First-principles data

Pd6BH3 (space group P31m)
functional: anisotropic Eliashberg theory in r2SCAN
anisotropic Migdal–Eliashberg critical temperature Tc calculated with r²SCAN: 0.1 K

HfTi2TaN4 (space group I4/mmm)
functional: anisotropic Eliashberg theory in r2SCAN
anisotropic Migdal–Eliashberg critical temperature Tc calculated with r²SCAN: 23.7 K

PdZnAs (space group F-43m)
functional: anisotropic Eliashberg theory in r2SCAN
anisotropic Migdal–Eliashberg critical temperature Tc calculated with r²SCAN: 6.3 K

LiNiPdSb (space group P4/nmm)
functional: anisotropic Eliashberg theory in r2SCAN
anisotropic Migdal–Eliashberg critical temperature Tc calculated with r²SCAN: 1.5 K

Nb6IrAl (space group Pm-3)
functional: anisotropic Eliashberg theory in r2SCAN
anisotropic Migdal–Eliashberg critical temperature Tc calculated with r²SCAN: 4.3 K

Th5Sn3B (space group P63/mcm)
functional: anisotropic Eliashberg theory in r2SCAN
anisotropic Migdal–Eliashberg critical temperature Tc calculated with r²SCAN: 1.7 K

Pd8AuGe2 (space group C2/m)
functional: anisotropic Eliashberg theory in r2SCAN
anisotropic Migdal–Eliashberg critical temperature Tc calculated with r²SCAN: 0.0 K

Nb5C4N (space group P-3m1)
functional: anisotropic Eliashberg theory in r2SCAN
anisotropic Migdal–Eliashberg critical temperature Tc calculated with r²SCAN: 4.3 K